Relaxed structures from a DFT study of interstitial H near the interface of pseudomorphic Al0.5Ga0.5N on GaN(0001)

They can include metastable forms and reference structures, such as a clean host or a free molecule. Learned potentials proposed many of the starting structures, and made any amorphous part.

A periodic cell (Al40Ga120HN160, net moment 1 μB), relaxed in r2SCAN:
321
Lattice="12.7344 0 0 0 11.0283 0 0 0 25.6158" pbc="T T T"
H 2.578 5.17 0.363
N 1.71 4.662 0.604
N 3.19 1.801 0.665
N 6.37 1.838 0.715
N 9.553 1.845 0.667
N 0.022 1.856 0.706
N 4.764 4.584 0.72
N 7.962 4.598 0.666
N 11.166 4.608 0.706
N 3.166 7.343 0.72
N 6.355 7.343 0.67
N 9.544 7.357 0.713
N 12.702 7.375 0.664
N 1.589 10.106 0.714
N 4.776 10.095 0.666
N 7.957 10.111 0.714
N 11.134 10.123 0.665
Ga 4.792 0.888 1.335
Ga 7.968 0.922 1.344
Ga 11.132 0.921 1.331
Ga 6.387 3.677 1.344
Ga 9.542 3.676 1.33
Ga 7.948 6.432 1.334
Ga 3.192 9.199 1.346
Ga 6.365 9.18 1.333
Ga 9.55 9.198 1.345
Ga 12.711 9.215 1.336
Ga 1.601 0.907 1.351
Ga 3.269 3.554 1.407
Ga 12.674 3.644 1.373
Ga 4.78 6.435 1.359
Ga 11.129 6.45 1.351
Ga 1.525 6.567 1.409
N 1.598 0.919 3.298
N 4.777 0.915 3.289
N 7.965 0.923 3.294
N 11.148 0.927 3.284
N 0.019 3.688 3.286
N 3.189 3.663 3.317
N 6.373 3.678 3.295
N 9.558 3.68 3.283
N 1.581 6.444 3.317
N 4.774 6.432 3.303
N 7.956 6.433 3.288
N 11.143 6.439 3.298
N 3.186 9.191 3.296
N 6.367 9.188 3.288
N 9.554 9.196 3.295
N 12.73 9.193 3.29
Ga 0.006 1.833 3.939
Ga 6.371 1.837 3.935
Ga 9.554 1.842 3.936
Ga 1.603 4.601 3.949
Ga 4.79 4.598 3.949
Ga 7.964 4.598 3.937
Ga 11.14 4.605 3.939
Ga 6.371 7.354 3.94
Ga 9.544 7.358 3.935
Ga 1.591 10.106 3.939
Ga 4.781 10.107 3.94
Ga 7.959 10.111 3.933
Ga 11.14 10.117 3.938
Ga 3.19 1.817 3.962
Ga 3.192 7.36 3.95
Ga 12.716 7.367 3.962
N 0.002 1.842 5.887
N 3.185 1.835 5.902
N 6.367 1.839 5.887
N 9.552 1.841 5.887
N 1.594 4.597 5.891
N 4.777 4.595 5.895
N 7.961 4.596 5.888
N 11.146 4.596 5.886
N 3.183 7.354 5.896
N 6.367 7.352 5.891
N 9.549 7.354 5.888
N 12.731 7.356 5.902
N 1.591 10.11 5.89
N 4.775 10.109 5.891
N 7.958 10.11 5.886
N 11.142 10.113 5.889
Ga 1.59 0.918 6.536
Ga 4.781 0.917 6.535
Ga 7.96 0.919 6.528
Ga 11.142 0.922 6.529
Ga 0.001 3.678 6.534
Ga 3.186 3.676 6.535
Ga 6.371 3.675 6.532
Ga 9.552 3.677 6.529
Ga 1.591 6.436 6.536
Ga 4.777 6.434 6.536
Ga 7.959 6.434 6.53
Ga 11.137 6.434 6.535
Ga 3.183 9.193 6.535
Ga 6.369 9.191 6.53
Ga 9.549 9.192 6.529
Ga 12.732 9.196 6.536
N 1.59 0.919 8.489
N 4.776 0.919 8.486
N 7.959 0.919 8.484
N 11.143 0.92 8.482
N 0 3.677 8.486
N 3.183 3.676 8.486
N 6.367 3.676 8.486
N 9.551 3.677 8.482
N 1.591 6.433 8.486
N 4.774 6.433 8.489
N 7.958 6.433 8.483
N 11.14 6.433 8.488
N -0.001 9.192 8.486
N 3.182 9.191 8.489
N 6.367 9.19 8.483
N 9.55 9.191 8.484
Ga 3.185 1.838 9.121
Ga 6.367 1.837 9.122
Ga 9.551 1.839 9.118
Ga 12.732 1.838 9.123
Ga 1.592 4.596 9.122
Ga 4.775 4.594 9.123
Ga 7.96 4.596 9.119
Ga 11.14 4.594 9.123
Ga -0.001 7.353 9.121
Ga 3.182 7.352 9.124
Ga 6.368 7.353 9.12
Ga 9.548 7.353 9.122
Ga 1.589 10.109 9.125
Ga 4.777 10.109 9.121
Ga 7.957 10.109 9.12
Ga 11.142 10.111 9.12
N 3.183 1.839 11.075
N 6.363 1.836 11.08
N 9.55 1.839 11.073
N 12.729 1.837 11.081
N 1.591 4.596 11.076
N 4.771 4.593 11.081
N 7.959 4.596 11.074
N 11.138 4.593 11.08
N -0.001 7.353 11.075
N 3.178 7.35 11.081
N 6.367 7.353 11.075
N 9.546 7.351 11.08
N 1.587 10.107 11.082
N 4.775 10.11 11.075
N 7.954 10.108 11.079
N 11.142 10.111 11.075
Ga 1.591 0.92 11.706
Ga 4.771 0.917 11.716
Ga 7.958 0.919 11.704
Ga 11.138 0.918 11.716
Ga 3.179 3.674 11.717
Ga 6.367 3.676 11.705
Ga 9.546 3.674 11.716
Ga 12.733 3.677 11.706
Ga 1.587 6.432 11.717
Ga 4.774 6.433 11.705
Ga 7.954 6.431 11.715
Ga 11.141 6.434 11.705
Ga 3.183 9.191 11.706
Ga 6.363 9.188 11.716
Ga 9.549 9.191 11.704
Ga 12.729 9.189 11.716
N 1.621 0.937 13.661
N 4.741 0.9 13.684
N 7.988 0.936 13.659
N 11.108 0.9 13.684
N 0.029 3.694 13.661
N 3.149 3.657 13.685
N 6.396 3.693 13.66
N 9.517 3.657 13.684
N 1.558 6.414 13.685
N 7.925 6.414 13.684
N 4.804 6.45 13.66
N 11.171 6.45 13.66
N 3.213 9.207 13.661
N 6.333 9.171 13.684
N 9.579 9.208 13.659
N 12.7 9.171 13.684
Al 3.181 1.837 14.261
Ga 6.366 1.838 14.271
Al 9.548 1.837 14.26
Ga 12.732 1.838 14.272
Al 1.589 4.594 14.262
Ga 4.774 4.595 14.272
Al 7.956 4.594 14.26
Ga 11.141 4.595 14.272
Ga 3.182 7.352 14.272
Al 6.364 7.351 14.26
Ga 9.549 7.352 14.271
Al 12.731 7.351 14.261
Ga 1.59 10.109 14.271
Al 4.773 10.108 14.261
Ga 7.957 10.109 14.271
Al 11.139 10.108 14.26
N 3.147 1.818 16.158
N 9.513 1.817 16.157
N 0.026 1.854 16.234
N 6.393 1.854 16.233
N 1.555 4.574 16.159
N 4.801 4.611 16.234
N 7.922 4.575 16.157
N 11.168 4.611 16.234
N 6.33 7.332 16.157
N 12.697 7.332 16.158
N 3.209 7.368 16.234
N 9.576 7.368 16.232
N 1.618 10.125 16.233
N 4.739 10.088 16.157
N 7.984 10.125 16.233
N 11.105 10.089 16.157
Al 1.592 0.919 16.791
Ga 4.765 0.912 16.795
Al 7.959 0.92 16.792
Ga 11.13 0.913 16.794
Al 0 3.677 16.792
Ga 3.172 3.67 16.796
Al 6.368 3.677 16.791
Ga 9.538 3.67 16.795
Ga 1.58 6.427 16.796
Al 4.776 6.434 16.791
Ga 7.947 6.427 16.796
Al 11.142 6.435 16.791
Al 3.184 9.191 16.791
Ga 6.356 9.184 16.796
Al 9.55 9.191 16.791
Ga 12.722 9.185 16.794
N 1.623 0.936 18.686
N 7.989 0.937 18.688
N 0.03 3.695 18.69
N 6.398 3.694 18.687
N 4.806 6.452 18.687
N 11.171 6.453 18.686
N 3.215 9.209 18.687
N 9.58 9.209 18.687
N 4.74 0.898 18.757
N 11.105 0.898 18.757
N 3.147 3.655 18.761
N 9.513 3.655 18.757
N 1.555 6.413 18.76
N 7.921 6.413 18.758
N 6.331 9.169 18.758
N 12.697 9.171 18.757
Ga 0.002 1.837 19.316
Al 3.176 1.831 19.318
Ga 6.371 1.84 19.321
Al 9.541 1.833 19.32
Al 1.583 4.59 19.321
Ga 4.78 4.598 19.319
Al 7.949 4.591 19.321
Ga 11.142 4.599 19.316
Al 6.358 7.348 19.322
Al 12.723 7.349 19.317
Ga 3.188 7.356 19.319
Ga 9.552 7.356 19.321
Ga 1.595 10.111 19.32
Al 4.768 10.104 19.321
Ga 7.961 10.112 19.322
Al 11.132 10.105 19.32
N 3.145 1.81 21.212
N 9.51 1.816 21.215
N 1.549 4.571 21.221
N 7.917 4.573 21.215
N 6.325 7.328 21.217
N 12.689 7.332 21.211
N 4.736 10.085 21.216
N 11.1 10.087 21.214
N 0.026 1.849 21.281
N 6.394 1.854 21.286
N 4.804 4.611 21.285
N 11.164 4.613 21.281
N 3.211 7.369 21.285
N 9.575 7.369 21.285
N 1.618 10.124 21.285
N 7.985 10.125 21.286
Al 1.592 0.917 21.847
Ga 4.765 0.909 21.849
Ga 11.126 0.91 21.846
Ga 3.178 3.661 21.832
Ga 9.533 3.669 21.847
Al 12.721 3.67 21.829
Ga 1.575 6.437 21.832
Al 11.138 6.436 21.847
Al 3.184 9.192 21.85
Ga 12.719 9.186 21.847
Al 7.959 0.919 21.852
Al 6.368 3.675 21.851
Al 4.774 6.433 21.853
Ga 7.944 6.427 21.85
Ga 6.355 9.182 21.851
Al 9.548 9.191 21.852
N 1.624 0.936 23.745
N 7.993 0.938 23.748
N 0.011 3.684 23.731
N 6.399 3.693 23.749
N 11.171 6.454 23.745
N 3.214 9.208 23.748
N 9.582 9.21 23.747
N 4.739 0.894 23.81
N 11.104 0.898 23.809
N 3.142 3.647 23.799
N 9.51 3.656 23.81
N 1.545 6.412 23.799
N 4.801 6.448 23.753
N 7.917 6.412 23.811
N 6.329 9.165 23.811
N 12.694 9.171 23.809
Al 1.559 4.576 24.263
Ga 0 1.83 24.364
Al 3.18 1.826 24.377
Ga 6.371 1.836 24.379
Al 9.543 1.836 24.384
Ga 4.78 4.589 24.371
Al 7.951 4.594 24.384
Ga 11.133 4.602 24.364
Al 6.358 7.347 24.387
Ga 3.18 7.358 24.371
Ga 9.546 7.357 24.377
Al 12.72 7.354 24.377
Ga 1.591 10.108 24.377
Al 4.772 10.102 24.384
Ga 7.959 10.11 24.379
Al 11.132 10.107 24.382

A periodic cell (Al40Ga120HN160, net moment 1 μB), relaxed in r2SCAN:
321
Lattice="12.7344 0 0 0 11.0283 0 0 0 25.6158" pbc="T T T"
H 0.594 5.168 0.347
N 1.46 4.663 0.604
N 6.361 1.846 0.712
N 9.543 1.835 0.669
N 12.723 1.801 0.71
N 3.158 1.853 0.662
N 4.752 4.608 0.706
N 7.948 4.597 0.666
N 11.152 4.584 0.72
N 0.013 7.341 0.673
N 9.558 7.346 0.716
N 3.212 7.377 0.71
N 6.369 7.354 0.668
N 1.594 10.106 0.714
N 4.776 10.121 0.665
N 7.96 10.11 0.714
N 11.133 10.095 0.666
Ga 4.773 0.919 1.331
Ga 7.957 0.921 1.344
Ga 11.112 0.889 1.335
Ga 6.372 3.682 1.343
Ga 9.527 3.67 1.332
Ga 7.954 6.432 1.334
Ga 3.202 9.219 1.348
Ga 6.363 9.191 1.332
Ga 9.548 9.186 1.346
Ga 12.721 9.194 1.333
Ga 1.589 0.907 1.352
Ga 3.243 3.634 1.36
Ga 12.645 3.563 1.419
Ga 4.795 6.449 1.351
Ga 11.143 6.435 1.358
Ga 1.64 6.564 1.407
N 1.586 0.919 3.298
N 4.763 0.926 3.284
N 7.952 0.923 3.294
N 11.133 0.915 3.289
N 3.16 3.685 3.277
N 6.356 3.682 3.291
N 9.541 3.675 3.287
N 12.725 3.665 3.325
N 1.594 6.443 3.317
N 4.774 6.439 3.298
N 7.954 6.433 3.288
N 11.143 6.432 3.303
N 3.184 9.195 3.298
N 6.36 9.193 3.287
N 9.547 9.19 3.296
N 12.728 9.188 3.288
Ga 3.173 1.833 3.943
Ga 6.36 1.841 3.933
Ga 9.543 1.838 3.938
Ga 1.579 4.601 3.949
Ga 4.772 4.604 3.939
Ga 7.951 4.598 3.937
Ga 11.122 4.598 3.949
Ga 6.37 7.358 3.939
Ga 9.543 7.353 3.937
Ga 1.587 10.105 3.939
Ga 4.775 10.116 3.939
Ga 7.953 10.111 3.933
Ga 11.135 10.107 3.94
Ga 12.724 1.816 3.958
Ga 3.197 7.365 3.958
Ga 12.721 7.361 3.953
N 3.176 1.842 5.888
N 6.36 1.84 5.885
N 9.545 1.839 5.889
N 12.727 1.834 5.9
N 1.584 4.597 5.891
N 4.765 4.596 5.886
N 7.952 4.596 5.888
N 11.134 4.595 5.895
N 3.181 7.355 5.9
N 6.362 7.354 5.89
N 9.545 7.352 5.889
N 12.729 7.354 5.897
N 1.586 10.109 5.89
N 4.77 10.113 5.889
N 7.953 10.11 5.886
N 11.137 10.109 5.891
Ga 1.587 0.917 6.536
Ga 4.771 0.922 6.529
Ga 7.952 0.919 6.528
Ga 11.132 0.917 6.535
Ga 3.177 3.678 6.534
Ga 6.36 3.676 6.529
Ga 9.541 3.675 6.532
Ga 12.726 3.675 6.535
Ga 1.587 6.436 6.536
Ga 4.774 6.434 6.535
Ga 7.954 6.434 6.53
Ga 11.134 6.434 6.536
Ga 3.18 9.196 6.536
Ga 6.363 9.193 6.529
Ga 9.543 9.19 6.53
Ga 12.729 9.193 6.535
N 1.588 0.919 8.489
N 4.77 0.92 8.482
N 7.953 0.919 8.484
N 11.137 0.918 8.486
N 3.179 3.677 8.484
N 6.361 3.676 8.484
N 9.545 3.676 8.484
N 12.729 3.676 8.488
N 1.588 6.433 8.486
N 4.772 6.433 8.488
N 7.955 6.433 8.483
N 11.138 6.433 8.489
N 3.179 9.191 8.489
N 6.363 9.191 8.482
N 9.546 9.19 8.485
N 12.73 9.191 8.486
Ga 3.181 1.839 9.121
Ga 6.361 1.838 9.121
Ga 9.546 1.838 9.12
Ga 12.728 1.837 9.123
Ga 1.588 4.596 9.122
Ga 4.77 4.594 9.123
Ga 7.954 4.596 9.119
Ga 11.136 4.594 9.123
Ga 3.179 7.352 9.123
Ga 6.365 7.354 9.119
Ga 9.544 7.352 9.122
Ga 12.731 7.353 9.121
Ga 1.586 10.108 9.125
Ga 4.773 10.111 9.12
Ga 7.953 10.109 9.12
Ga 11.138 10.109 9.121
N 3.181 1.839 11.075
N 6.36 1.836 11.079
N 9.548 1.839 11.075
N 12.727 1.836 11.081
N 1.589 4.596 11.076
N 4.768 4.593 11.08
N 7.956 4.596 11.074
N 11.135 4.593 11.081
N 3.177 7.35 11.081
N 6.365 7.353 11.074
N 9.544 7.35 11.08
N 12.732 7.353 11.076
N 1.585 10.107 11.082
N 4.774 10.111 11.075
N 7.952 10.107 11.079
N 11.14 10.11 11.075
Ga 1.589 0.92 11.706
Ga 4.769 0.918 11.716
Ga 7.956 0.919 11.704
Ga 11.136 0.917 11.716
Ga 3.177 3.675 11.717
Ga 6.364 3.676 11.705
Ga 9.544 3.674 11.716
Ga 12.731 3.676 11.706
Ga 1.586 6.432 11.717
Ga 4.773 6.434 11.705
Ga 7.953 6.431 11.715
Ga 11.139 6.433 11.706
Ga 3.181 9.191 11.705
Ga 6.361 9.189 11.715
Ga 9.547 9.191 11.705
Ga 12.728 9.188 11.717
N 1.621 0.937 13.661
N 4.742 0.9 13.684
N 7.988 0.936 13.659
N 11.109 0.9 13.684
N 0.029 3.694 13.661
N 3.15 3.657 13.685
N 6.396 3.694 13.66
N 9.517 3.657 13.684
N 1.558 6.414 13.685
N 7.925 6.414 13.684
N 4.805 6.451 13.66
N 11.172 6.451 13.661
N 3.213 9.208 13.66
N 6.334 9.171 13.684
N 9.58 9.208 13.66
N 12.7 9.171 13.685
Al 3.182 1.837 14.261
Ga 6.366 1.838 14.271
Al 9.548 1.837 14.26
Ga 12.733 1.838 14.272
Al 1.589 4.594 14.262
Ga 4.774 4.595 14.272
Al 7.957 4.594 14.26
Ga 11.141 4.595 14.272
Ga 3.183 7.352 14.272
Al 6.365 7.352 14.26
Ga 9.55 7.352 14.272
Al 12.732 7.351 14.261
Ga 1.591 10.109 14.271
Al 4.774 10.108 14.26
Ga 7.958 10.109 14.272
Al 11.14 10.108 14.261
N 3.149 1.818 16.158
N 9.516 1.818 16.157
N 0.028 1.854 16.234
N 6.396 1.854 16.233
N 1.557 4.575 16.159
N 4.804 4.611 16.234
N 7.925 4.575 16.157
N 11.171 4.611 16.234
N 6.333 7.332 16.157
N 12.7 7.332 16.158
N 3.212 7.368 16.234
N 9.579 7.368 16.233
N 1.62 10.125 16.233
N 4.741 10.089 16.157
N 7.987 10.125 16.233
N 11.108 10.089 16.157
Al 1.594 0.92 16.791
Ga 4.767 0.913 16.795
Al 7.962 0.92 16.792
Ga 11.132 0.913 16.795
Al 0.002 3.677 16.793
Ga 3.175 3.67 16.796
Al 6.371 3.677 16.791
Ga 9.541 3.67 16.795
Ga 1.583 6.428 16.796
Al 4.779 6.435 16.791
Ga 7.95 6.428 16.796
Al 11.145 6.434 16.792
Al 3.187 9.192 16.791
Ga 6.358 9.184 16.795
Al 9.553 9.191 16.792
Ga 12.725 9.185 16.795
N 1.626 0.937 18.686
N 7.993 0.938 18.688
N 0.034 3.695 18.69
N 6.403 3.695 18.687
N 4.812 6.453 18.686
N 11.177 6.452 18.687
N 3.219 9.21 18.687
N 9.585 9.208 18.688
N 4.744 0.898 18.757
N 11.108 0.898 18.757
N 3.152 3.656 18.76
N 9.518 3.655 18.758
N 1.559 6.413 18.76
N 7.927 6.413 18.758
N 6.335 9.17 18.757
N 12.701 9.17 18.758
Ga 0.006 1.838 19.318
Al 3.179 1.831 19.317
Ga 6.375 1.84 19.321
Al 9.545 1.833 19.321
Al 1.587 4.591 19.321
Ga 4.786 4.599 19.316
Al 7.955 4.591 19.321
Ga 11.147 4.599 19.319
Al 6.364 7.349 19.321
Al 12.728 7.349 19.319
Ga 3.193 7.357 19.317
Ga 9.558 7.355 19.323
Ga 1.599 10.111 19.32
Al 4.772 10.105 19.32
Ga 7.966 10.112 19.322
Al 11.137 10.104 19.321
N 3.149 1.811 21.212
N 9.514 1.816 21.215
N 1.558 4.572 21.221
N 7.925 4.573 21.215
N 6.334 7.331 21.215
N 12.697 7.331 21.214
N 4.742 10.087 21.215
N 11.106 10.086 21.216
N 0.03 1.85 21.282
N 6.399 1.855 21.286
N 4.812 4.614 21.282
N 11.172 4.612 21.285
N 3.219 7.371 21.282
N 9.584 7.367 21.287
N 1.623 10.124 21.285
N 7.991 10.126 21.286
Al 1.595 0.917 21.847
Ga 4.769 0.91 21.848
Ga 11.13 0.91 21.849
Ga 3.188 3.663 21.824
Al 6.375 3.677 21.849
Ga 9.54 3.668 21.849
Al 12.731 3.67 21.836
Ga 1.585 6.437 21.832
Al 4.784 6.437 21.847
Al 3.19 9.194 21.849
Ga 12.725 9.185 21.848
Al 7.963 0.919 21.852
Ga 7.952 6.427 21.85
Al 11.147 6.433 21.853
Ga 6.36 9.184 21.85
Al 9.554 9.19 21.852
N 1.627 0.938 23.746
N 7.993 0.938 23.748
N 0.037 3.687 23.735
N 6.405 3.697 23.747
N 4.814 6.455 23.746
N 3.221 9.211 23.746
N 9.586 9.207 23.748
N 4.74 0.898 23.81
N 11.105 0.895 23.811
N 3.169 3.645 23.796
N 9.517 3.653 23.812
N 1.565 6.412 23.799
N 7.927 6.412 23.811
N 11.185 6.449 23.753
N 6.333 9.17 23.811
N 12.701 9.169 23.811
Al 1.617 4.576 24.262
Ga 0.001 1.831 24.369
Al 3.181 1.828 24.373
Ga 6.373 1.84 24.376
Al 9.545 1.832 24.387
Ga 4.79 4.602 24.364
Al 7.957 4.594 24.384
Ga 11.143 4.589 24.371
Al 0.002 7.354 24.378
Ga 3.195 7.359 24.369
Al 6.369 7.352 24.385
Ga 9.558 7.352 24.38
Ga 1.598 10.109 24.377
Al 4.776 10.108 24.382
Ga 7.964 10.11 24.379
Al 11.136 10.103 24.384

A periodic cell (Al40Ga120HN160, charge +1), relaxed in HSE06:
321
Lattice="12.7344 0 0 0 11.0283 0 0 0 25.6158" pbc="T T T"
N 3.175 1.834 0.678
N 6.369 1.841 0.722
N 9.555 1.835 0.678
N 1.583 4.592 0.678
N 4.774 4.594 0.722
N 7.961 4.592 0.678
N 11.15 4.596 0.723
N 3.187 7.353 0.722
N 6.366 7.35 0.678
N 9.553 7.354 0.722
N 12.733 7.356 0.678
N 1.595 10.116 0.723
N 4.773 10.109 0.679
N 7.962 10.112 0.723
N 11.141 10.116 0.678
N 0.001 1.84 0.974
Ga 4.777 0.916 1.338
Ga 3.178 3.674 1.343
Ga 9.546 3.674 1.344
Ga 1.59 6.438 1.338
Ga 7.953 6.43 1.337
Ga 6.363 9.186 1.337
Ga 12.73 9.19 1.344
Ga 1.651 0.892 1.415
Ga 7.958 0.922 1.351
Ga 11.084 0.886 1.402
Ga 0.006 3.742 1.416
Ga 6.372 3.681 1.351
Ga 4.782 6.435 1.351
Ga 11.145 6.444 1.352
Ga 3.194 9.189 1.352
Ga 9.551 9.189 1.352
N 1.603 0.915 3.345
N 4.773 0.92 3.295
N 7.961 0.922 3.304
N 11.131 0.913 3.336
N 0.002 3.69 3.345
N 3.179 3.675 3.299
N 6.369 3.678 3.303
N 9.551 3.675 3.3
N 1.591 6.433 3.296
N 4.777 6.434 3.303
N 7.957 6.432 3.294
N 11.144 6.435 3.304
N 3.185 9.192 3.304
N 6.365 9.19 3.295
N 9.553 9.192 3.304
N 12.733 9.192 3.3
Ga 6.366 1.839 3.938
Ga 4.776 4.596 3.937
Ga 7.959 4.597 3.941
Ga 0.001 7.352 3.943
Ga 3.185 7.352 3.938
Ga 6.368 7.354 3.939
Ga 9.548 7.352 3.938
Ga 4.777 10.111 3.941
Ga 7.957 10.11 3.937
Ga -0.001 1.838 3.959
Ga 3.195 1.843 3.96
Ga 9.542 1.843 3.96
Ga 1.601 4.603 3.96
Ga 11.134 4.602 3.957
Ga 1.593 10.099 3.957
Ga 11.141 10.1 3.96
N 0 1.839 5.908
N 3.187 1.841 5.908
N 6.367 1.838 5.894
N 9.548 1.841 5.908
N 1.595 4.598 5.908
N 4.775 4.595 5.893
N 7.959 4.596 5.895
N 11.139 4.597 5.907
N 0 7.352 5.898
N 3.184 7.353 5.894
N 6.368 7.353 5.894
N 9.55 7.353 5.894
N 1.591 10.106 5.907
N 4.775 10.111 5.895
N 7.959 10.11 5.893
N 11.143 10.106 5.908
Ga 1.593 0.918 6.54
Ga 4.778 0.919 6.536
Ga 7.956 0.918 6.536
Ga 11.141 0.919 6.54
Ga 0 3.679 6.54
Ga 3.187 3.679 6.541
Ga 6.367 3.676 6.532
Ga 9.548 3.679 6.541
Ga 1.593 6.437 6.538
Ga 4.776 6.433 6.531
Ga 7.958 6.434 6.531
Ga 11.141 6.436 6.538
Ga 0 9.188 6.542
Ga 3.186 9.189 6.536
Ga 6.367 9.191 6.53
Ga 9.547 9.189 6.536
N 1.592 0.919 8.495
N 4.776 0.919 8.49
N 7.958 0.919 8.492
N 11.142 0.919 8.493
N -0.001 3.677 8.495
N 3.184 3.677 8.493
N 6.367 3.676 8.489
N 9.55 3.677 8.493
N 1.592 6.435 8.492
N 4.775 6.433 8.488
N 7.959 6.434 8.486
N 11.142 6.435 8.494
N 0 9.19 8.494
N 3.184 9.19 8.492
N 6.367 9.191 8.486
N 9.549 9.19 8.492
Ga 3.185 1.839 9.124
Ga 6.366 1.838 9.125
Ga 9.551 1.839 9.124
Ga 12.733 1.838 9.128
Ga 1.593 4.597 9.125
Ga 4.775 4.596 9.125
Ga 7.959 4.597 9.122
Ga 11.141 4.596 9.127
Ga 0.001 7.353 9.126
Ga 3.183 7.352 9.126
Ga 6.368 7.353 9.119
Ga 9.548 7.352 9.126
Ga 1.591 10.109 9.127
Ga 4.777 10.11 9.122
Ga 7.957 10.109 9.125
Ga 11.143 10.11 9.124
N 3.185 1.84 11.08
N 6.364 1.837 11.084
N 9.553 1.84 11.08
N 12.732 1.837 11.087
N 1.593 4.596 11.081
N 4.772 4.594 11.084
N 7.961 4.597 11.078
N 11.14 4.594 11.086
N 0.002 7.354 11.082
N 3.181 7.351 11.084
N 6.369 7.354 11.075
N 9.548 7.351 11.084
N 1.589 10.109 11.086
N 4.777 10.111 11.078
N 7.956 10.108 11.084
N 11.144 10.111 11.081
Ga 1.593 0.921 11.71
Ga 4.773 0.918 11.719
Ga 7.96 0.92 11.708
Ga 11.14 0.918 11.721
Ga 0.002 3.677 11.71
Ga 3.181 3.675 11.72
Ga 6.369 3.678 11.706
Ga 9.548 3.675 11.72
Ga 1.59 6.432 11.719
Ga 4.778 6.435 11.706
Ga 7.955 6.433 11.717
Ga 11.143 6.434 11.709
Ga 3.185 9.192 11.708
Ga 6.364 9.189 11.716
Ga 9.552 9.192 11.708
Ga 12.732 9.19 11.72
N 1.621 0.938 13.667
N 4.744 0.902 13.687
N 7.99 0.938 13.664
N 11.113 0.903 13.691
N 0.03 3.693 13.667
N 3.153 3.659 13.69
N 6.398 3.695 13.661
N 9.521 3.659 13.69
N 1.562 6.415 13.688
N 7.928 6.417 13.684
N 4.806 6.452 13.661
N 11.173 6.45 13.664
N 3.213 9.209 13.664
N 6.337 9.173 13.684
N 9.582 9.209 13.664
N 12.704 9.175 13.69
Ga 0.002 1.84 14.28
Al 3.182 1.837 14.265
Ga 6.369 1.841 14.273
Al 9.55 1.837 14.264
Al 1.59 4.595 14.266
Ga 4.779 4.598 14.273
Al 7.957 4.596 14.261
Ga 11.146 4.597 14.277
Al -0.001 7.352 14.26
Ga 3.187 7.354 14.273
Al 6.366 7.352 14.261
Ga 9.552 7.354 14.273
Ga 1.595 10.112 14.277
Al 4.775 10.109 14.261
Ga 7.96 10.111 14.273
Al 11.141 10.11 14.265
N 3.15 1.818 16.167
N 9.52 1.818 16.166
N 0.029 1.855 16.248
N 6.396 1.857 16.233
N 1.557 4.576 16.167
N 4.806 4.614 16.233
N 7.925 4.578 16.158
N 11.173 4.612 16.242
N 6.335 7.334 16.159
N 12.702 7.334 16.157
N 3.214 7.369 16.233
N 9.578 7.369 16.233
N 1.622 10.129 16.242
N 4.745 10.09 16.158
N 7.986 10.126 16.233
N 11.109 10.094 16.166
Al 1.597 0.923 16.8
Ga 4.771 0.912 16.792
Al 7.96 0.92 16.789
Ga 11.133 0.915 16.801
Al 0.005 3.68 16.8
Ga 3.179 3.674 16.791
Al 6.372 3.68 16.792
Ga 9.537 3.674 16.791
Ga 1.584 6.433 16.792
Al 4.782 6.437 16.793
Ga 7.949 6.429 16.796
Al 11.146 6.44 16.789
Al 3.194 9.192 16.789
Ga 6.358 9.184 16.797
Al 9.551 9.192 16.789
Ga 12.726 9.183 16.79
N 1.622 0.941 18.714
N 7.988 0.936 18.685
N 0.034 3.693 18.714
N 6.401 3.696 18.69
N 4.812 6.454 18.69
N 11.175 6.46 18.686
N 3.224 9.208 18.686
N 9.579 9.209 18.685
N 4.748 0.898 18.754
N 11.113 0.903 18.783
N 3.158 3.662 18.752
N 9.513 3.662 18.753
N 1.562 6.421 18.754
N 7.926 6.416 18.759
N 6.336 9.172 18.76
N 12.703 9.167 18.753
Ga 0.007 1.843 19.324
Al 3.195 1.843 19.307
Ga 6.375 1.844 19.321
Al 9.528 1.843 19.305
Al 1.602 4.603 19.306
Ga 4.788 4.603 19.323
Al 7.948 4.595 19.323
Ga 11.134 4.612 19.305
Al 12.73 7.346 19.32
Ga 3.197 7.357 19.322
Al 6.362 7.351 19.325
Ga 9.553 7.357 19.322
Ga 1.604 10.095 19.304
Al 4.774 10.106 19.323
Ga 7.964 10.114 19.323
Al 11.134 10.089 19.305
N 3.176 1.828 21.198
N 9.488 1.829 21.199
N 1.579 4.595 21.198
N 7.922 4.576 21.219
N 6.333 7.333 21.221
N 12.7 7.331 21.218
N 4.743 10.091 21.22
N 11.102 10.059 21.199
N 6.397 1.859 21.287
N 4.809 4.614 21.289
N 11.154 4.633 21.267
N 3.222 7.369 21.287
N 9.574 7.369 21.288
N 1.631 10.101 21.267
N 7.99 10.13 21.29
N 0.031 1.857 21.385
Al 1.679 0.876 21.781
Ga 11.04 0.86 21.77
Al 0.006 3.775 21.78
Ga 4.781 0.912 21.857
Al 7.948 0.922 21.858
Ga 3.184 3.676 21.852
Al 6.372 3.681 21.859
Ga 9.533 3.679 21.852
Ga 1.592 6.443 21.856
Al 4.785 6.436 21.859
Ga 7.945 6.427 21.858
Al 11.14 6.45 21.856
Al 3.202 9.183 21.857
Ga 6.358 9.183 21.858
Al 9.543 9.181 21.858
Ga 12.728 9.177 21.852
Ga 0.001 1.839 23.648
N 1.66 0.92 23.697
N 0.035 3.736 23.697
N 4.741 0.902 23.817
N 7.998 0.942 23.755
N 11.09 0.889 23.765
N 3.146 3.655 23.813
N 6.403 3.697 23.755
N 9.522 3.656 23.813
N 1.559 6.414 23.817
N 7.926 6.414 23.818
N 4.811 6.453 23.756
N 11.179 6.454 23.754
N 3.218 9.213 23.755
N 6.334 9.172 23.818
N 9.589 9.214 23.755
N 12.702 9.176 23.813
Al 3.186 1.841 24.395
Ga 6.374 1.844 24.388
Al 9.544 1.842 24.396
Al 1.596 4.596 24.395
Ga 4.783 4.6 24.387
Al 7.954 4.595 24.396
Ga 11.14 4.604 24.389
Ga 3.193 7.355 24.388
Al 6.364 7.351 24.396
Ga 9.554 7.356 24.387
Al 12.732 7.351 24.395
Ga 1.598 10.104 24.389
Al 4.774 10.108 24.396
Ga 7.963 10.113 24.388
Al 11.142 10.102 24.396
H 0.007 1.844 25.586
